First-principles data

Formula  Space group  Case  Functional  Remark  Result
LiZn₄AuSi₄F₃₀  P1̄, triclinic  -  HSE06  -  bandgap calculated with spin–orbit coupling (SOC) 3.69 eV
ThGeTe  I4/mmm  -  r2SCAN  -  modulus of rigidity (G) 46 GPa; E 116 GPa
chalcopyrite CuBS₂  -  substitutional Sn on the B site (SnB)  the study of a defect in HSE06 (with r²SCAN's lattice and size correction)  -  HSE06 tin donor ionization energy 0.82 eV; HSE06 defect acceptor level above the VBM 2.07 eV; ionisation energy of the defect's deepest level with respect to the nearer band edge (HSE06) 0.82 eV
CsCaAs  P4/nmm, tetragonal  -  r2SCAN  -  mass density 3.70 g/cm³; E_coh 2.94 eV atom⁻¹
Y₃CuSiSe₇  P6₃, hexagonal  -  HSE06  -  computed energy gap 2.43 eV
ZnTaNbO₆  Cm, monoclinic  (010) surface  r2SCAN  -  r²SCAN adsorption energy E_ads of molecularly adsorbed H₂ -0.20 eV
Tm₂V₂O₇ pyrochlore  -  -  HSE06  4f levels left out  computed direct band gap 2.40 eV
TlAl₇Cr₇GeSb₈O₄₈  Cmm2, orthorhombic  -  r²SCAN+U  -  mass density 5.83 g/cm³; formation energy ΔE_cp relative to the most competing phases 43 meV/atom